First-principles data

Sr2CoGe2O7 (P-421m), neutral O vacancy (next to 1 Co and 1 Ge), 48-atom cell, from the pure elements | r²SCAN+rVV10 (remark: doubtful: it includes the strain energy of another functional's geometry) | formation energy E_f 3.76 eV
CaIr₂B₂, (010)-oriented film, about 9 Å thick, with Mg for the outermost Ca | DFT (r2SCAN) | work function Φ 5.03 eV